Compound	System	Method	Remark	Vertical ionization potential [eV]	Adiabatic ionization energy (AIE) including structural rearrangement of the cation [eV]	Adiabatic electron affinity [eV]	Anion VDE [eV]
gaseous GaCp3	name: tris(cyclopentadienyl)gallium	PBE0-D3(BJ)//ωB97X-D3(BJ)	not checked against measurements	7.74	7.41	0.85	1.79